At the HSE06 level, La4Zn2O [I4/mmm] shows a bulk modulus B of 57 GPa.
According to r²SCAN, SrAuGa<sub>3</sub> [#107] (keeping the SrNiGa<sub>3</sub> lattice) has an electron-phonon resistivity at 300 K of 14.2 μΩ·cm.
According to HSE03, PdNi<sub>2</sub>Ga [#123] (keeping the PdNi<sub>2</sub>Al lattice) has a computed energy gap of 0.00 eV.
According to GGA-PBEsol, ordered Ga<sub>0.5</sub>Al<sub>0.25</sub>In<sub>0.25</sub>P [#38] has a ΔH<sub>f</sub> of -0.38 eV atom⁻¹.
At the r²SCAN level, NaSr<sub>2</sub>O<sub>6</sub>I [#225] shows a ΔH<sub>f</sub> of -1.98 eV atom⁻¹.
At the r²SCAN level, LuScTe [#129] shows a volume of 23.9 Å^3/atom.
At the GFN1-xTB (tight binding) level, Zr<sub>2</sub>WS<sub>2</sub>Se<sub>4</sub> [#156] (remark: doubtful: it relaxed to a cell whose proportions differ from the given one's by over 8%; without LO-TO splitting) shows a highest Γ-point phonon frequency of 287 cm⁻¹.
According to r²SCAN, ordered CdS<sub>0.75</sub>Se<sub>0.125</sub>Te<sub>0.125</sub> [#160] (under uniaxial strain of +1% in the [0001] direction) has an a-axis lattice constant of 4.223 angstrom, a cell parameter along the c axis of 83.98 angstrom, a ρ<sub>calc</sub> of 4.987 g/cc, an average nearest-neighbor distance of 2.579 angstrom, a shortest Se nearest-neighbour distance of 2.632 angstrom and a distance from Se to its farthest first-shell neighbor of 2.639 angstrom.